Computed values

monoclinic gadolinium orthosilicate by r2SCAN => gadolinium phonon band centre 135 1/cm, silicon phonon band centre 596 1/cm, oxygen phonon band centre 454 1/cm